Calculated properties

formula & symmetry & case & functional & remark & result \\
\hline
TiAg2Al9 & P4/mmm & Au substituting for Ag, 1 in 8 & PBEsol & - & density of states within about 0.4 eV of the Fermi energy 0.408 states/eV per atom \\
BaPbHf2O6 & Fm-3m, No. 225 & - & HSE06 & - & theoretical E_g 4.40 eV \\
Li2TeI6 & R-3, No. 148 & - & rVV10 & without LO-TO splitting & highest phonon wavenumber at q = 0 (without LO–TO splitting) 221 cm^-1 \\
Mg5VO6 & C2/m, No. 12 & (010) facet, 4.5-Å-thick slab & r2SCAN & - & maximum site-projected spin moment 1.582 μ_B \\
NbMo2Se6 & Cm, No. 8 & 2D sheet, number of layers: 2 & r²SCAN+D3(BJ)-ATM & - & WF 5.61 eV \\
CsZn2BO3Cl2 & R32, No. 155 & - & PBEsol & - & C44 7.11 GPa; ν_H 0.331; polycrystalline longitudinal sound velocity 4.082 km/s; v_t (polycrystal) 2.052 km/s; θ_D from elastic constants 242.5 K; reciprocal of the direction-averaged inverse hole effective mass 1.989 mₑ \\
Li2WF6 & P-31m, No. 162 & neutral interstitial H, 27-atom supercell & r2SCAN & - & largest host-atom relaxation distance 0.310 angstrom \\
CdZn2STe2 & I-4m2, No. 119 & (100) facet, 8.4-Å-thick slab & r2SCAN & - & surface energy γ 0.27 J m-2 \\
indium niobate & P2/c, No. 13 & Zn replacing Nb, substituted fraction x = 1/4 & PBEsol & - & substitution energy 10.86 eV \\
BaSr2O3 & Immm, No. 71 & (100) facet, 3.7-Å-thick slab & HSE06 & - & surface energy γ 0.74 J m-2 \\
NbRu2Fe & Fm-3m & neutral Nb-on-Ru antisite, 32-atom cell & r2SCAN & - & density of states within about 0.4 eV of the Fermi energy 0.524 states/eV per atom; spin polarization P close to the Fermi level -13.12 %; net spin magnetic moment per cell 35.34 μ_B; maximum site-projected spin moment 3.387 μ_B \\
Sn4P7N & R3, No. 146 & - & r2SCAN & - & density of states within about 0.4 eV of the Fermi energy 0.208 states/eV per atom \\
La2Ni2Sn & P4/mbm, No. 127 & - & LDA & - & density of states within about 0.4 eV of the Fermi energy 0.741 states/eV per atom \\
Ag2Se & Pnma & (100) surface, 10.5 Å film & r2SCAN & doubtful: the cells may differ in a second way, such as a distortion that only some of them made, so their differences needn't come from the stated change & surface energy γ 0.31 J m-2 \\
RbK2P & Fm-3m, No. 225 & - & HSE06 & - & theoretical E_g^dir 1.606 eV \\
Y5As3 & P6_3/mcm, No. 193 & Sc replacing Y (15-fold site), substituted fraction x = 1/20 & r2SCAN & - & substitution energy 0.34 eV \\
CoAgCu & C2/m, No. 12 & - & PBEsol & - & ΔE_f 0.23 eV per atom \\
CaLaYAg & P4mm, No. 99 & (110) facet, 7.7-Å-thick slab & GAM & - & density of states within about 0.2 eV of the Fermi energy 1.375 states/eV per atom \\
Ni6In2SnSb & P-6m2 & - & HSE06 & - & density of states within about 0.4 eV of the Fermi energy 0.407 states/eV per atom \\
silica & P6_322, No. 182 & Se replacing Si, substituted fraction x = 1/12 & PBEsol & - & substitution energy 8.41 eV \\
Ca2LaIr & Pnma & (010) surface, 4.8 Å film & r2SCAN & - & density of states within about 0.2 eV of the Fermi energy 0.590 states/eV per atom \\
RhNi4Cu4 & I4/mmm & (110) surface, 10.7 Å film & r²SCAN+rVV10 & - & surface energy γ 2.31 J m-2 \\
PbSnSe2 & R3m & sheet, 1 layer & r²SCAN+rVV10 & doubtful & IP 5.94 eV \\
CaRuNiSi2 & I-4m2, No. 119 & (100) facet, 7.9-Å-thick slab & PBEsol & - & surface energy γ 1.88 J m-2 \\